0.5 ML O(3-fold hollow)/W(110)-(2×1), O atom (bonded to 3 W of the surface; one of 2 alike) of reacted RuO4 (split into O2Ru (on W) and 2 × O (on W)), surface coverage 0.88 nm⁻²
functional: r2SCAN+rVV10
remark: other products may be lower
length of the shortest bond from oxygen to surface tungsten: 2.00 Å
length of the longest bond from oxygen to surface tungsten: 2.11 Å
Δz above the uppermost heavy atom of the adsorbate-free surface: 0.1 Å